amorphous InGaZnO4 of low density (4.75 g/cm³), In atom (neighbours O at 2.07, 2.11 and 2.12 Å; nearest metal Ga at 2.96 Å; 1.72 Å from the defect) with the most spin in its sphere at an O vacancy with one H 4.1 Å away (charge 0; as H on metal; the missing O was bonded to 1 In and 2 Ga; the metals nearest to the vacant site are In at 1.7 Å, Ga at 2.3 Å, Zn at 2.3 Å, Zn at 3.8 Å and Ga at 3.8 Å) | HSE06 on r2SCAN geometries (remark: a learned potential made the glass; this form is never the stable one in HSE06) | net s spin on the atom (in its PAW sphere): 0.197 electrons | net p spin on the atom (in its PAW sphere): 0.095 electrons | net d spin on the atom (in its PAW sphere): 0.003 electrons
Ga-Zn-O in the amorphous phase (Ga:Zn at. ratio 2:1), Ga atom (neighbours O at 1.82, 1.85 and 1.88 Å; nearest metal Ga at 2.91 Å; 1.63 Å from the defect) with the most spin in its sphere at an O vacancy (charge +1; the missing O was bonded to 3 Ga; nearest metals Ga at 1.6 Å, Ga at 2.1 Å, Ga at 2.2 Å, Ga at 3.1 Å and Zn at 3.3 Å) | LAK on r2SCAN geometries (remark: a learned potential made the glass; this form is never the stable one in HSE06) | net s spin on the atom (in its PAW sphere): 0.115 electrons | net p spin on the atom (in its PAW sphere): 0.120 electrons | net d spin on the atom (in its PAW sphere): 0.003 electrons